DFT results

## Ti2WC3 (C2/m)
r2SCAN meta-GGA results
stiffness coefficient c44: 227 GPa
stiffness coefficient c55: 232 GPa
stiffness coefficient c66: 225 GPa
stiffness coefficient c15: -34.7 GPa
stiffness coefficient c25: 34.8 GPa
stiffness coefficient c35: 1.0 GPa

## Hg4TeSe2S (I-42m)
r2SCAN+rVV10 results
V/N: 29 Å^3/atom